Simulation summary

Q: What does scalar-relativistic LDA give for an isolated pair of neutral In atoms (lowest electronic state found, head-on collision, by centre-of-mass energy) (remark: not checked against measurements)?
A: The r_min at 1 eV is 2.067 Å, the r_min at 3 eV is 1.948 Å, the r_min at 10 eV is 1.738 Å, the r_min at 30 eV is 1.501 Å, the r_min at 100 eV is 1.230 Å and the r_min at 300 eV is 0.977 Å.